Compound; Space group; Case; experiment; Theory; Remark; Result
CaV2O6; C2/c; (001) surface, 5.6 Å film; -; HSE06; -; electron affinity 4.89 eV
Ge2BiSb3Te8; Cm; mercury replacing antimony (site 2 of 3), 1 in 9; -; LDA; doubtful: it includes the strain energy of another functional's geometry; substitution energy 0.14 eV
Fe6Co3Pt4Ni3; Cmmm; Ga substituting for Co (next to 8 Fe and 4 Pt), 1 in 6; -; r²SCAN+rVV10; -; "density of states within about 0.4 eV of the Fermi level 0.548 states/eV per atom; spin polarisation near the Fermi level -56.50 %; net spin moment of the cell 53.19 μB; largest spin moment on one atom 3.210 μB"
Y5Te; -; (110) film, about 13 Å thick, with Lu for the outermost Y; -; HSE06; -; work function 2.83 eV
Ti5GeSb2; C2/c; indium replacing germanium, 1 in 4; -; HSE06; -; density of states within about 0.4 eV of the Fermi level 0.562 states/eV per atom
YSeF (100); P4/nmm; 11.5 Å film; -; LDA; -; theoretical band gap 1.53 eV
BeZnTe2 (010); Pna21; 16.5 Å film; -; HLE17; -; theoretical band gap 2.85 eV
LaNi2Al5; Immm; zinc replacing nickel, 1 in 8; -; r2SCAN; -; "lattice constant a 4.024 Å; lattice constant b 7.063 Å; lattice constant c 9.657 Å; mean distance from the doped site to its 7 nearest neighbours 2.563 Å; change in volume per atom 0.913 %"
Rh3Sn (10-10); P63/mmc; 4.8 Å film; -; MACE-MPA-0 (machine-learned potential); -; surface energy 1.37 J/m2
NiAuSn2; Pmmn; -; -; r2SCAN; -; volume 20.0 Å³/atom
NbFeCo4; F-43m; neutral antisite niobium on the iron sublattice, 24-atom cell; -; PBEsol; -; "density of states within about 0.4 eV of the Fermi level 1.364 states/eV per atom; spin polarisation near the Fermi level -39.86 %; net spin moment of the cell 18.37 μB; largest spin moment on one atom 2.512 μB"
TeO2; P212121; nickel replacing tellurium, 12.5% Ni; undoped TeO2 (amorphous): optical gap 3.79 eV (bulk glass); evGW@r²SCAN; -; "theoretical widest gap near the Fermi level 4.040 eV; theoretical gap between filled and empty levels 4.040 eV"